compound & symmetry & method & remark & result & expt. \\
\hline
wurtzite indium(III) phosphide & P6$_3$mc & r²SCAN+rVV10 & - & bulk modulus 71 GPa & InP (zincblende, F-43m): bulk modulus 71.1 GPa (single crystal, 300 K, from measured elastic constants, ultrasonic wave velocities) \\
monoclinic Al$_3$AsP$_2$ & Cc & optB86b-vdW & doubtful & electron effective mass m* 0.32 m_0 & - \\